First-principles data

La2OSe2 (Cmc21), (110) surface, 12.0 Å film by DFT-HSE06 (remark: doubtful: it includes the strain energy of another functional's geometry) → surface energy σ 0.87 J/m^2
Ga3InN3As (#8), (010) surface plane, 8.7 Å thin film by HISS (remark: doubtful: it includes the strain energy of another functional's geometry) → surface energy σ 0.45 J/m^2
Zn3Ni2IrZr3 (#189) by SevenNet-l3i5 (machine-learned potential) → lowest ω_opt(Γ) (< 0 if imaginary) 77.58 cm^-1
In2Co3O8 (#12), (110) surface plane, 14.8 Å thin film by HISS → largest atomic spin magnetic moment 2.381 Bohr magnetons
TiSbTe (#12) by TM (remark: doubtful: the average over energy may be far from the value at the Fermi level itself, and can even change the other way) → electronic DOS in a window of about ±0.4 eV centered on the Fermi energy 0.288 states/eV per atom
GaNb2C MAX phase, Pt_Ga defect, 1-in-8 replacement by DFT-PBEsol (remark: doubtful) → substitution energy E_sub 0.16 eV
Sr4As3PF4 (#8) by MS1 (remark: doubtful: it includes the strain energy of another functional's geometry) → formation enthalpy -2.36 eV per atom
Ir3ZrY2 (#194), (10-10) surface plane, 9.8 Å thin film by r2SCAN+SOC → electronic DOS in a window of about ±0.2 eV centered on the Fermi energy 0.648 states/eV per atom
ZnGeSbAs (I212121) by DFT-r2SCAN (remark: doubtful: the gap is so narrow that the bands may be crossed or inverted) → computed energy gap 0.14 eV
Pt9RuMg2 (#123), Au_Pt defect (site 3 of 4), 1-in-18 replacement by DFT-r2SCAN → lattice parameter a 3.919 angstrom, unit cell dimension c 11.84 angstrom, average bond length at the dopant site (12 nearest neighbors) 2.803 angstrom, ΔV/V (per-atom volumes) 0.691 %
Ti2ZnN (P63/mmc), Mg substituting for Ti, 1 in 16 by DFT-r2SCAN → electronic DOS in a window of about ±0.4 eV centered on the Fermi energy 0.491 states/eV per atom
BeCdPb2As4 (C2) by DFT-r2SCAN → volume 26.5 A^3/atom
CaZnIn (Pnma), neutral Ca vacancy, 24-atom cell by DFT-PBEsol → electronic DOS in a window of about ±0.4 eV centered on the Fermi energy 0.456 states/eV per atom
Al5RhZr (#123), neutral V_Rh defect, pure-element reservoirs, 28-atom supercell by r2SCAN+SOC → formation energy E_f 3.68 eV
HgRbSbSe3 (#14), Au_Hg defect, 1-in-4 replacement by SCAN (remark: doubtful: it includes the strain energy of another functional's geometry) → substitution energy E_sub 0.95 eV
CoHfYAs2 (#186) by r2SCAN+rVV10 (remark: doubtful: it includes the strain energy of another functional's geometry) → formation enthalpy -1.21 eV per atom
Zr5CSb3 (#193), neutral O_i defect, pure-element reservoirs, 36-atom supercell by DFT (LDA) (remark: doubtful: it includes the strain energy of another functional's geometry) → formation energy E_f -3.05 eV
InZnY2, (110) film, about 10 Å thick, with lead in place of the outermost indium by SG4 → electronic DOS in a window of about ±0.2 eV centered on the Fermi energy 0.637 states/eV per atom
CuTiZr2, (110) film, about 11 Å thick, with silver in place of the outermost copper by DFT-PBEsol → mean nearest-neighbor separation 2.813 angstrom, z_max − z_min of the atomic positions 8.816 angstrom, minimum distance d_min from a substitution site to any atom in the rest of the slab 2.847 angstrom
RhIrTa (#194), neutral Ir_Ta defect, pure-element reservoirs, 36-atom supercell by DFT-r2SCAN → formation energy E_f 2.96 eV
PbPt2Hf (#123) by BEEF-vdW → electronic DOS in a window of about ±0.4 eV centered on the Fermi energy 0.673 states/eV per atom
Hg3SSe2 (#9), (010) surface plane, 12.8 Å thin film by DFT-HSE06 → IP 5.84 eV
Ni3Ca2O8 (#12) by DFT-HSE06 → volume 11.0 A^3/atom
orthorhombic NbKO3, Ca_K defect, 1-in-6 replacement by r2SCAN+SOC → computed largest energy gap near the Fermi level 2.130 eV, computed electronic gap between occupied and empty levels 0.000 eV
L12 Pt3Cr (#221), Al_Pt defect, 1-in-24 replacement by HSE03 (remark: doubtful) → net magnetic moment of the simulation cell (spin only) 25.84 Bohr magnetons
stannite HgCu2SiTe4 (#121) by BEEF-vdW (remark: doubtful: it includes the strain energy of another functional's geometry) → formation enthalpy -0.05 eV per atom
CoMn3 (#139), (100) surface plane, 5.2 Å thin film by DFT-PBEsol (remark: doubtful) → surface energy σ 3.39 J/m^2
IrRu2Sc3 (#123), neutral Ru_Sc defect (next to 4 Ir and 4 Ru), pure-element reservoirs, 24-atom supercell by PET-OMat-S (machine-learned potential) → formation energy E_f 2.36 eV
Pd4La3 (#148), Ba_La defect, 1-in-12 replacement by mBEEF (remark: doubtful: it includes the strain energy of another functional's geometry) → substitution energy E_sub 0.99 eV
ScLuY2O6 (#187), (11-20) surface plane, 7.2 Å thin film by DFT-PBEsol → surface energy σ 1.27 J/m^2
PbZr3O8 (#121), neutral Pb_i defect, pure-element reservoirs, 24-atom supercell by SevenNet-0+D3(BJ) (machine-learned potential) → formation energy E_f 4.32 eV
In2GeS (#122) by SCAN (remark: doubtful: it includes the strain energy of another functional's geometry) → formation enthalpy -0.32 eV per atom